revPBE gives Sn₃Ge₄C (P3m1, #156) (-0.75% biaxial strain in the (10-10) plane) (remark: doubtful) a mean density of states in a window of roughly ±0.2 eV centred on E_F of 0.116 states/eV per atom.
DFT-PBE predicts that a two-dimensional crystal of ordered GeS₀.₅Se₁.₅ (on the lattice of Sn2SSe3) (remark: doubtful) has an ionization energy of 6.1 eV.
DFT (r2SCAN) predicts that Ag2InSbO5 (P4mm) has a theoretical density of 6.814 g/cm3, a nearest-neighbor distance averaged over all atoms of 2.129 Å, a length of lattice vector a of 3.980 Å, a lattice parameter c of 8.190 Å and an average distance from the Sb site to its first coordination shell of 1.893 Å.
DFT (r2SCAN) predicts that Pb2HfTiO6 (P4/mmm) (at 3 GPa) has a hole conductivity effective mass (directional harmonic mean) of 0.457 mₑ.
DFT-PBEsol gives TaNbO₅ (Pmc2₁, #26) (+1.2% biaxial strain in the (010) plane) a static k value of 16.
PBE+D3(BJ) predicts that W₂Mo₂Se₃Te₅ (Pm, #6) (+1.5% uniaxial strain along [010]) has a mean density of states in a window of roughly ±0.4 eV centred on E_F of 0.333 states/eV per atom, a strain energy of 1.382 meV per atom and a uniaxial stress σ (positive in tension) of 1.513 GPa.
DFT (r2SCAN) predicts that InB₂N₂P (Cm, #8) (remark: doubtful) has a hole conductivity effective mass (directional harmonic mean) of 0.543 mₑ.
DFT (r2SCAN) predicts that Mn₂GaAlPb₂ (P4mm, #99) has a mean density of states in a window of roughly ±0.2 eV centred on E_F of 0.416 states/eV per atom, a spin polarization ratio near the Fermi energy of -31.56 % and a largest single-site spin moment (m_max) of 3.722 μB.
MS2 gives lithium borocarbide (P6₃/mmc, #194) a formation energy of -0.4 eV per atom.
DFT-PBEsol predicts that Ru₂Ni (C2/m, #12) (-1.5% biaxial strain in the (001) plane) has a length of lattice vector a of 9.338 Å, a unit cell dimension b of 2.622 Å, a lattice parameter c of 6.199 Å, a theoretical density of 11.77 g/cm3, a nearest-neighbor distance averaged over all atoms of 2.529 Å and a minimum first-shell coordination distance d_min of Ru of 2.531 Å.
DFT-PBEsol predicts that Ca₅CdO₆ (Cm, #8) (-0.75% uniaxial strain along [100]) (remark: doubtful) has a hole conductivity effective mass (directional harmonic mean) of 2.048 mₑ.
PBE+D3(BJ) gives MoPtS4 (P-6m2) a mean density of states in a window of roughly ±0.2 eV centred on E_F of 0.531 states/eV per atom.
DFT (r2SCAN) gives CoPtCu (I4mm) a calculated bandgap energy of 0.0 eV.
MACE-MPA-0 (machine-learned potential) gives Ga₂B₃N₄As (Imm2, #44) (remark: doubtful: it relaxed to a cell whose proportions differ from the given one's by over 8%) a formation energy of -0.3 eV per atom.
r2SCAN+D4 predicts that sodium tetrachloroindate (P3m1, #156) has a formation energy of -1.3 eV per atom.
DFT (LDA) predicts that Mg2Cd (Fm-3m) has a formation energy of 0.0 eV per atom.
DFT-PBEsol predicts that double perovskite Ba₂ScNbO₆ (remark: without LO-TO splitting) has a highest-frequency Γ mode without LO–TO splitting of 793 1/cm.
DFT-PBE gives rock-salt LaN (Fm-3m) a polycrystalline longitudinal sound velocity of 5.597 km s⁻¹, a polycrystalline transverse sound velocity of 3.152 km s⁻¹ and a Debye temperature from elastic constants of 393.4 K. Experimentally, it has a Debye temperature of 300 K (B1, calorimetric, computed per mole of metal atoms, not per mole of all atoms, low-temperature specific heat).
PET-MAD-S 1.6+D3(BJ) (machine-learned potential) predicts that K2PbSnICl5 (Pmmm) has a mean atomic volume of 37 Å3/atom.
DFT (r2SCAN) predicts that BST50 (Fm3̄m, #225) has a bulk modulus B_0 of 185 GPa.
MACE-MPA-0+D3(BJ) (machine-learned potential) gives elpasolite dipotassium sodium hexafluoroaluminate (+1.5% biaxial strain in the (111) plane, other dimensions held) a strain energy of 1.955 meV per atom and a direction-averaged in-plane stress σ_ip (positive for tension) of 1.484 GPa.
DFT-PBEsol gives La₂CuTiO₆ (Fm3̄m, #225) a net spin moment of 0.1 Bohr magnetons per atom.
DFT (r2SCAN) gives cubic potassium antimonide (at 3 GPa) (remark: without LO-TO splitting) a highest-frequency Γ mode without LO–TO splitting of 139 1/cm.
DFT (LDA) predicts that bismuth cobaltite (R3c, #161) (+2% biaxial strain in the (0001) plane) has a mean atomic volume of 11 Å3/atom.